First-principles data

crystal	symmetry	system	method	remark	result	expt.
LiSbTi2S6	R3	neutral titanium vacancy (V_Ti) (site 1 of 2), 30-atom simulation cell	HSE06 hybrid DFT	doubtful: the moment doesn't fit the electron count, so bands are partly filled on this k-mesh	theoretical maximum bandgap in the neighbourhood of the Fermi energy 0.264 eV; theoretical energy separation between the highest filled and lowest empty states 0.000 eV; net spin magnetisation per cell 0.991 μB; largest atomic spin magnetic moment 0.158 μB	-
Ag	Fm-3m	(001) surface, 8.2 Å film	revPBE	-	electronic density of states near the Fermi level (within about 0.2 eV) 0.273 states/eV per atom	-
zinc-blende gallium phosphide(110)	-	7.7 Å thin film	DFT-LDA	-	CBM depth below vacuum 4.4 eV	electron affinity = 3.45 eV (single crystal, (110) face, cleaved surface, approximate preliminary value, photoemission)
Ga8As7S	Cm	close pair	DFT (PBEsol)	-	minimum S–S separation 4.947 Å	-
Al2InAs2Sb	Imm2	-	DFT (PBEsol)	without LO-TO splitting	maximum zone-center phonon frequency (no LO-TO splitting) 349 cm-1	-
GeSb2STe3	R3m	ultrathin sheet, 1 layer thick	rev-vdW-DF2	doubtful	ionization energy 4.6 eV	-
Sn2SeSO8	-	ultrathin sheet	DFT (PBEsol)	-	alloy formation energy referenced to the corresponding SnSO4 and SnSeO4 sheets 1.628 meV per atom	-
LiOH	P4/nmm	sheet, 1 layer	GLLB-SC	-	theoretical minimum direct band gap 9.676 eV	-
InKS2(11-20)	R-3m	3.9 Å thin film	r2SCAN meta-GGA	-	theoretical bandgap energy 3.2 eV	-
Mo3Ti2(100)	C2/m	19.0 Å thin film	RPBE	doubtful: it includes the strain energy of another functional's geometry	specific surface energy 2.3 J/m²	-
orthorhombic SnAg3(100)	-	9.6 Å thin film	DFT-LDA	-	electronic density of states near the Fermi level (within about 0.2 eV) 0.237 states/eV per atom	-
Hf2MgN3I	P4/mmm	-	r2SCAN meta-GGA	-	lattice parameter along the a axis 3.169 Å; c lattice constant 10.44 Å; ρ 8.712 g/cm³; average nearest-neighbor distance 2.275 Å; avg. distance from Mg to its 6 NNs 2.216 Å	-
Ge3SSeTe(010)	Cm	4.0 Å thin film	DFT (PBEsol)	-	specific surface energy 0.3 J/m²	-
AuLa	Cmcm	zirconium at the lanthanum position (Zr_La), 1 in every 12 substituted	PET-OMat-S (machine-learned potential)	-	ΔE_sub 1.2 eV	-
MgSc2Al	Fm-3m	-	SevenNet-l3i5 (machine-learned potential)	-	average volume per atom 21 Å3/atom	-
GaBP2	P3m1	-	SCAN	-	direction-averaged hole mass m_h (harmonic mean) 0.322 m0	-
MoSSe	-	arsenic at the sulfur position (As_S) in a sheet, doped with 25% arsenic	DFT (PBE)	-	theoretical maximum bandgap in the neighbourhood of the Fermi energy 1.530 eV; theoretical energy separation between the highest filled and lowest empty states 0.000 eV	-
CdCu2Zr	Fm-3m	-	DFT (PBE)	-	lattice parameter along the a axis 6.404 Å	-
β-silicon nitride(0001)	P6_3/m	7.3 Å thin film	DFT-LDA	doubtful: it includes the strain energy of another functional's geometry	specific surface energy 3.1 J/m²	Si3N4 (phase not stated): mean surface energy = 1.8 J/m² (clean powder surface)
Ga3P3H2	R3m	sheet, 1 layer	DFT-LDA	doubtful	CBM depth below vacuum 2.4 eV	-
PdBi(11-20)	P6_3/mmc	8.5 Å thin film	DFT (PBE)	doubtful: it includes the strain energy of another functional's geometry	specific surface energy 0.6 J/m²	-
TaGeSi(0001)	P3_212	11.1 Å thin film	DFT (PBE)	-	electronic density of states near the Fermi level (within about 0.2 eV) 0.676 states/eV per atom	-
AlCo2La2As	P4mm	neutral arsenic vacancy (V_As), vs. pure elements, 24 atoms/cell	DFT (PBE)	-	ΔE_f 3.8 eV	-
alpha′-FeCo(110)	-	5.9 Å thin film	DFT-LDA	-	electronic density of states near the Fermi level (within about 0.2 eV) 0.789 states/eV per atom; spin polarization near the Fermi level -55.73 %; largest atomic spin magnetic moment 2.814 μB	-